(101) face of alpha-cristobalite SiO2 carrying 4.9 hydroxyls per square nanometre as single silanols, surface O atom (bonded to Si; accepting an H bond from N, accepting an H bond from O; level with the adsorbate-free surface's top heavy atom) beside reacted Zr(NMe2)4 (turned into C8H26N4Zr (with H2 from the slab, on O)), surface coverage 0.61 nm⁻² by HSE06 ΔSCF on r²SCAN+rVV10 geometries (remark: its lab check passed, but had no case like this; other products may be lower) → oxygen 1s ionisation energy referred to the adsorbate-free surface's vacuum level after calibration against a single measured line 534.93 eV, O 1s core-level shift with respect to the substrate line -3.02 eV